Calculations on an O atom (bonded to C and Si; O-C 1.44 Å, O-Si 1.61 Å; one of 2 alike) of intact adsorbed Si(OEt)4 on pristine aluminum (111) substrate (adsorbate coverage of 0.91 per nm²) with RPBE ΔSCF on r²SCAN+rVV10 geometries (remark: not checked against measurements; the hole is probably overscreened in this small cell) yield a core-level O 1s binding-energy shift (relative to O bonded to C and Si in gaseous Si(OEt)4, after adding the adsorbate-free surface's work function) of 0.05 eV.

Calculations on (CH3)2NNH2* → CH3N(CH2)NH2* + H* on Mo(110) precovered with 2.9 (CH3)3CN/nm² (surface cell area 1.75 nm²) with RPBE//rev-vdW-DF2 (remark: any barrier to entering the layer is left out) yield a TS energy vs. gas-phase reactant of 2.01 eV.

With optB88-vdW on rev-vdW-DF2 geometries, we obtain for an ordered monolayer of the phosphonic acid C12H11O3P (R-PO(OH)2 → RPO3H* + H*, R = biphenyl-4-yl, H* on a surface anion) on bare AlN(10-10) (remark: not checked against measurements; a small difference, which magnifies errors; at one density or more, protons moved, so the layer isn't quite the equation's product; at one density or more, the molecules pull a cation off the surface, and may etch it) an incremental reaction energy per added molecule (3.24 → 4.32 nm⁻², negative if exothermic) of -3.6 eV.

Calculations on a Ga substitutional on Zn in zinc telluride (ZnTe) (charge state +1, free-carrier scattering neglected, defect concentration 1 × 10²⁰ cm⁻³) with PBEsol (partly with r²SCAN force constants) + T-matrix and Boltzmann transport (remark: the same calculation in r2SCAN missed its lab check on dopants that give free carriers; the defect's scattering is probably a little low) yield an average phonon-defect scattering rate at 0.5 THz of 0.019 ns⁻¹, an average phonon-defect scattering rate at 1 THz of 0.43 ns⁻¹, an average phonon-defect scattering rate at 1.5 THz of 7.6 ns⁻¹ and an average phonon-defect scattering rate at 2 THz of 6.2 ns⁻¹.

With DFT-HSE06, we obtain for a Si vacancy near the interface of Al2O3 on 4H-SiC(0001) (5.9 Å into the 4H-SiC from interface 1, the Si face, (0001), of 4H-SiC against Al2O3, at a site bonded to 4 C, Fermi level at the VBM of 4H-SiC, against Si) (remark: one site in one model; not checked against measurements) an E_f (q = -1) of 9.53 eV, an E_f (q = -2) of 11.94 eV, an E_f (q = -3) of 14.65 eV and an E_f (q = -4) of 17.82 eV.

Calculations on a C atom (in C5HF6O2; bonded to 3 F and C; one of 2 alike) of reacted hexafluoroacetylacetone (enol) (split into C5HF6O2 (on Sn) and H (on O)) on bare SnO2 rutile (110) surface (adsorbate coverage of 0.78 per nm²) with r²SCAN ΔSCF on r²SCAN+rVV10 geometries (remark: its lab check passed, but had no case like this; other products may be lower) yield an EB(C 1s) (adsorbate-free surface E_vac = 0, calibrated to one experimental line) of 298.01 eV.

Calculations on an O atom (bonded to 1 In and 3 Zn; 2.90 Å from the defect) at interstitial H (charge -1; as H on metal; nearest metals Zn at 1.6 Å, Zn at 1.7 Å, Zn at 2.4 Å, Zn at 2.5 Å and In at 3.1 Å) in a-In-Zn-O (cation ratio In:Zn = 1:5) with DFT-r2SCAN (remark: such values missed their lab check; a learned potential made the glass; usually not the lowest form at this charge) yield a ¹⁷O quadrupolar coupling constant C_Q of -2.14 MHz and an asymmetry ηQ of the quadrupole coupling tensor of 0.85.

With r²SCAN with a full core hole, we obtain for an O atom (neighbours Ga at 1.96 Å (which has 4 O), Zn at 1.97 Å (4 O), Zn at 2.14 Å (4 O), Zn at 2.14 Å (4 O); 1.78 Å from the defect) at an O vacancy (charge +2; the missing O was bonded to 1 Ga and 3 Zn; nearest metals Ga at 1.8 Å, Zn at 2.0 Å, Zn at 2.3 Å, Zn at 2.5 Å and Ga at 2.9 Å) in amorphous oxide with a metal composition of In:Ga:Zn = 1:1:4 (broadening of 1 eV, energy axis shifted so the ZnO peak matches experiment) (remark: such values missed their lab check; a learned potential made the glass) an O K-edge onset energy (σ = 0.25 Mb) of 531.95 eV, an O K-edge XAS centroid (528–548 eV) of 538.32 eV and a photon energy hν of the single maximum in the O K-edge photoabsorption cross-section of 533.7 eV.

With HSE06 ΔSCF on r²SCAN geometries, we obtain for the vacancy-Cd pair (V_{P}–Cd_{Ga}) in gallium phosphide (GaP) (charge -2, atom: Cd with 3 P at 2.59 to 2.74 Å and 3 Ga at 2.74 to 3.19 Å, part of the defect) (remark: such values missed their lab check, which had only other elements; one k-point can split like atoms by about 0.3 eV) a Cd 3d core-level binding energy shift relative to substitutional Cd on the Ga site in charge state -1 of -0.07 eV.

Calculations on Ta_Hf in a-Hf41Si11N48 (mean of the per-site values) with RPBE on r²SCAN geometries (remark: not checked against measurements; a learned potential made the glass; sites were chosen for an easy hop of the host's atom) yield a binding energy to a neighboring Hf vacancy (positive = attractive) of -0.13 eV.

With r²SCAN-D4//ωB97X-D3(BJ), we obtain for the gas-phase reaction Ru(dmbd)(CO)2 + C6H5OH → RuH(OC6H5)(dmbd)(CO)2 (second reactant: a molecular model of a phenolic hydroxyl; surface modeled: an oxidised carbon mask, or a resist; dmbd: 2,3-dimethylbutadiene) (remark: not checked against measurements) a ΔH_rxn at 298 K of -37.8 kJ mol⁻¹.

With harmonic transition-state theory on optB88-vdW//rev-vdW-DF2, we obtain for the reaction AlH(CH3)2* → AlH(CH3)* + CH3* on Al-terminated RuAl(100) precovered with 11.2 CO per nm² (1.07 nm² cell) (remark: the same calculation in rev-vdW-DF2 missed its lab check on clean surfaces' barriers; an adsorbed state may be short-lived; the layer rearranges into a higher form than its reference, and a lower one may exist; the barrier may be too low, as DFT didn't follow the whole path) a log10 k_fwd (s⁻¹) at 200 °C of -11.7, a log10 k_fwd (s⁻¹) at 300 °C of -7.7 and a log10 k_fwd (s⁻¹) at 400 °C of -5.0.

With r²SCAN+rVV10, we obtain for F-covered Pd(111) at a coverage of 5.1 F atoms/nm², starting from the clean surface (0.79 nm² surface cell) (remark: its electronic state is in doubt; r2SCAN+rVV10's magnetism here may be an artefact; this method missed its lab check on level shifts) an electron work function of 6.58 eV and a Δφ vs. the unmodified surface of 1.32 eV.

With r²SCAN+rVV10//rev-vdW-DF2, we obtain for SiHCl3 on the Si-terminated tetragonal WSi2(112) surface at an initial Cl coverage of 8.0 atoms/nm² (surface cell area 1.24 nm²) (remark: the same calculation in rev-vdW-DF2 missed its lab check on clean surfaces; the surface itself rearranges; the layer rearranges into a lower form than its reference; may include a further rebuilding of the surface) an adsorption energy, with more negative values meaning stronger binding of -0.42 eV and an adsorption energy difference from the bare surface (positive if weaker) of -0.01 eV.

With RPBE//rev-vdW-DF2, we obtain for the reaction Si3H8* + F* → SiH3SiH2SiH2* + HF* on Si-terminated PtSi(011) (axes b < a < c) precovered with 5.1 F per nm² (surface cell area 1.58 nm²) (remark: the clean surface's value is doubtful) a transition-state energy relative to that on the clean surface, both referenced to the gas phase of 1.52 eV.

With DFT-r2SCAN, we obtain for interstitial Al in amorphous Hf2Si2O5N2 (charge state q = +1, lowest-energy site per supercell, averaged over supercells) (remark: a learned potential made the glass; charge or spin leaves the guest in some cells) a net atomic charge of Al from Bader analysis of 2.56 e and a total spin moment of the cell of 0.0 Bohr magnetons.

With TASK on r²SCAN+rVV10 geometries, we obtain for an MFM capacitor at V = 0 (film: Pca21 Hf0.5Zr0.5O2 (001), both electrodes: RuO2 (100) with O termination) (8 cation planes thick, ordered alloy, rutile RuO2 strained to fit the film, abrupt single-domain model, polarization counted from cubic fluorite, with 1/2 N added for each outermost cation at its top interface, at the bottom electrode) (remark: the same calculation in r2SCAN+rVV10 missed its lab check; sensitive to spin; includes any change in the interface's bonding) an n-type SBH difference between polarization states (away from minus toward the electrode) of 1.80 eV.

With ωB97M-V/SMD//B3LYP-D4 with no outer waters, we obtain for aqueous [Te(C6H4O2)(OH)2] (seesaw, singlet, ligand bound by 2 phenolic O; ligand, in any protonation state: catecholate) a HOMO eigenvalue of -8.161 eV, an orbital energy of the possibly diffuse LUMO of 0.156 eV, a Gibbs energy of solvation in a continuum solvent of -84.1 kJ mol⁻¹ and a net dipole moment of 3.70 D.

Calculations on H loss from N(CH3)2* to give CH3NCH2* and H* on the Al-terminated (001) facet of θ-CuAl2 already covered by 13.7 O adatoms per nm² (surface cell area 1.46 nm²) with rev-vdW-DF2 (remark: this method missed its lab check on clean surfaces' barriers; the layer has a lower arrangement that the search missed; the barrier may be too high, as the path starts above the reactants' lowest state; the surface itself rearranges; counts from the reactant's rearranged layer; the top may be too high, as its layer is in a higher form than the reactant's; may include a further rebuilding of the surface) yield a transition-state energy relative to that on the clean surface, both referenced to the gas phase of 0.06 eV.

With DFT-r2SCAN, we obtain for hcp Ti (11-21)[1-100] symmetric tilt grain boundary containing Cd (solute swapped for a Ti atom 3.9 Å from the plane of the boundary, one per 0.74 nm² of boundary area) (remark: this method missed its lab check) an energy of the segregated solute minus that of the solute on a substitutional site in bulk Ti of 0.13 eV.

With harmonic transition-state theory on optB88-vdW//rev-vdW-DF2, we obtain for the loss of one F ligand from Al(CH3CH(CH2)CH3)F2* to form Al(CH3CH(CH2)CH3)F* and F* on Ni2Al3(10-11) with Al termination (remark: the same calculation in rev-vdW-DF2 missed its lab check on barriers) a log10 k_fwd (s⁻¹) at 200 °C of 5.7, a log10 k_fwd (s⁻¹) at 300 °C of 7.0, a log10 k_fwd (s⁻¹) at 400 °C of 8.0, a log10 of the backward rate constant in site⁻¹ s⁻¹ at 300 °C and unit coverages of 10.1 and a log10 of the reaction probability per gas-surface collision at 300 °C of 0.0.

Calculations on the ligand transfer Cl* + Hdmae → dmae* + HCl (dmae = 2-dimethylaminoethoxide), which hands dmae to a top Mg atom (originally bonded to 5 Cl) on MgCl2(10-14) (1.56 nm² cell) with r²SCAN+rVV10 (remark: the product has a lower form) yield a new oxygen–magnesium bond length in the product of 1.95 Å.

Calculations on the Sr-N pair (Sr_{La}–N_{O}) in A-lanthanum oxide (charge +3, spin 1/2, on the O site with 4 La at a mean 2.39 Å, about C1 symmetry, nucleus: O with 6 La at 2.60 to 2.80 Å, 3.23 Å from the atom with the most spin) with DFT-HSE06 yield an a_iso(¹⁷O) of -1.60 MHz, a ¹⁷O dipolar hyperfine coupling T (A∥ = a_iso + 2T) of -1.56 MHz, a net spin within the atom's Voronoi cell of 0.009 electrons and a PAW-sphere p spin population of the atom of 0.007 electrons.

With DD-r²SCAN, we obtain for Al on Si's site next to P on Si's site in HfSiO4 in I41/amd (in its lowest form at each charge) (remark: the supercell may bias an open shell's anisotropy; not checked against measurements) a rate of change of the formation energy with equibiaxial tensile strain in (001), charge +1, Fermi level at the top of the valence band of -57 meV/%, a strain sensitivity of the defect formation energy under [100] uniaxial tensile stress, signed minimum over orientations (q = +1, Fermi level at VBM) of -66 meV/% and a max. dE_f/dε over orientations (uniaxial stress ∥ [100], tensile ε > 0, q = +1, EF = E_VBM) of 12 meV/%.

With r²SCAN on HSE06 geometries, we obtain for the Mg-Ga pair (Mg_{Al}–Ga_{Al}) in alpha-alumina (charge 0, spin 1/2, about C1 symmetry, nucleus: O with 4 Al at 1.88 to 2.03 Å, 2.48 Å from the atom with the most spin) (remark: in a test radical the isotropic part was over 25% off the all-electron value) an a_iso(¹⁷O) of -25.4 MHz and a ¹⁷O dipolar hyperfine coupling T (A∥ = a_iso + 2T) of -27.7 MHz.

Calculations on He at a vacancy trap on the Al sublattice of niobium trialuminide (NbAl3) in I4/mmm, #139 (symmetry-distinct Al site of lowest energy, 4 He–Nb and 8 He–Al contacts) with PBEsol on rescaled r²SCAN geometries (remark: not checked against measurements) yield a binding energy of interstitial helium to the vacancy excluding ZPE (positive for attraction) of 2.18 eV and a vacancy trap binding energy for the helium interstitial (attraction positive, r2SCAN ZPVE included) of 2.22 eV.

Calculations on the reaction Co(Me-amd)2(g) + 2 Al(CH3)3(g) → Co(s) + 2 Al(Me-amd)(CH3)2(g) + C2H6(g) (Me-amd: N,N'-dimethylacetamidinate) with optB88-vdW//rev-vdW-DF2 (remark: this method missed its lab check, putting depositions too far uphill) yield an electronic contribution to the reaction energy of -4.71 eV, a reaction free energy ΔG(T = 200 °C, pi = 1 bar for each gas) of -4.17 eV, a reaction free energy ΔG(T = 300 °C, pi = 1 bar for each gas) of -4.09 eV and a reaction free energy ΔG(T = 400 °C, pi = 1 bar for each gas) of -4.00 eV.

With RPBE, we obtain for an ordered alloy with Be on 1 of 16 Ge sites in Ge in Fd-3m (neutral Ge15Be cell of symmetry R3m, in tension along [111], other stresses relaxed) (remark: not checked against measurements; earlier instabilities weren't tested) an ideal tensile strength σ_ideal at the first Cauchy stress maximum of 12.1 GPa, a nominal tensile strain at the stress maximum of 20 % and a relative change in ideal tensile strength (ITS) compared with the undoped material of 10.7 %.

Calculations on C on O's site next to interstitial Cu in alpha-quartz SiO2 in P3221 (in its lowest form at each charge) with DFT-HSE06 (remark: not checked against measurements) yield a lowest principal elastic dipole moment at charge -1 and EF = Ev (positive sign: defect expands the lattice) of 0.8 eV, a middle eigenvalue of the elastic dipole tensor, charge state -1, EF at the valence band maximum (positive for lattice expansion) of 5.6 eV and a maximum eigenvalue of the elastic dipole tensor Pij for q = -1 and EF = E_VBM (positive = expansive) of 9.0 eV.

Calculations on the reaction 1/2 I2(g) → I(surface) on clean ZrN(100) surface after uptake of 4.8 I atoms/nm² (0.84 nm² surface cell) with RPBE//r²SCAN+rVV10 (remark: not checked against measurements) yield an integral reaction energy at this coverage, averaged from zero coverage of -1.74 eV and a mean ΔE_rxn from 2.4 nm⁻² up to this coverage of -1.52 eV.

With ωB97X-D3(BJ), we obtain for gaseous Pt(CH3)Cp(OH)2 a magnitude of the dipole moment of 4.71 D.

With rev-vdW-DF2, we obtain for an ordered monolayer of the thiol C12H23F3S (R-SH → RS* + ½ H2, R = 12,12,12-trifluorododecyl) on pristine (111) facet of Ag (molecular coverage 3.97 nm⁻², 2 per periodic cell) (remark: without the metal adatoms that real thiolates bind) a count of tail torsion angles in the gauche state of 0 per cell, a mean number of surface anchoring bonds of 2.5 per molecule and an average S–Ag bond length (molecule–surface) of 2.57 Å.